First-principles data

HSE06 on r2SCAN geometries run on amorphous InGaZnO4 of low density (5.24 g/cm³), O atom (bonded to 1 Ga and 2 Zn; to 1 In, 1 Ga and 2 Zn without the defect; 3.18 Å from the defect) at an O vacancy (charge +2; the missing O was bonded to 2 In and 2 Zn; nearest metals In at 2.4 Å, Zn at 2.4 Å, Zn at 2.5 Å, In at 2.7 Å and Ga at 3.4 Å) (remark: such values missed their lab check; a learned potential made the glass) finished: C_Q (e²qQ/h) of ¹⁷O = 4.83 MHz